Simulation summary

compound; system; functional; remark; result
gaseous Se(SiMe3)Cl⁺; doublet, cation of: chloro(trimethylsilyl)selenium; ωB97X-D3(BJ); -; zero-point energy 3.097 eV
gaseous Hf(MeCp)2⁻; quartet, anion of: bis(methylcyclopentadienyl)hafnium; ωB97X-D3(BJ); more diffuse functions might bind the anion more; zero-point energy 6.034 eV
gaseous BaF2; name: barium difluoride; ωB97X-D3(BJ); -; zero-point energy 0.060 eV
gaseous CrOCl4; name: tetrachlorooxochromium; ωB97X-D3(BJ); -; "zero-point energy 0.256 eV; lowest harmonic wavenumber 54 cm-1; highest harmonic wavenumber 1207 cm-1"
gaseous CrOBr2⁻; quartet, anion of: dibromooxochromium; ωB97X-D3(BJ); -; zero-point energy 0.118 eV
gaseous CHCl=CHCl⁻; doublet, much stretched, anion of: (Z)-1,2-dichloroethylene; ωB97X-D3(BJ); -; "zero-point energy 0.803 eV; lowest harmonic wavenumber 8 cm-1; highest harmonic wavenumber 3292 cm-1"
gaseous WO(OH)⁻; triplet, anion of: hydroxooxotungsten; ωB97X-D3(BJ); a ground state's spin is unsure; zero-point energy 0.396 eV
gaseous Cr(CO)2⁻; quartet, anion of: dicarbonylchromium; ωB97X-D3(BJ); a ground state's spin is unsure; "zero-point energy 0.367 eV; lowest harmonic wavenumber 59 cm-1; highest harmonic wavenumber 1873 cm-1"
gaseous AlMe2(nBu); name: butyldimethylaluminium; ωB97X-D3(BJ); -; zero-point energy 5.284 eV
gaseous ZrCp(OH)3⁻; doublet, anion of: (cyclopentadienyl)trihydroxozirconium; ωB97X-D3(BJ); the ion is at best metastable; zero-point energy 3.325 eV
gaseous BeCl2⁺; doublet, cation of: beryllium dichloride; ωB97X-D3(BJ); -; zero-point energy 0.074 eV
gaseous InCl3(PMe3); name: trichloro(trimethylphosphine)indium; ωB97X-D3(BJ); -; zero-point energy 3.230 eV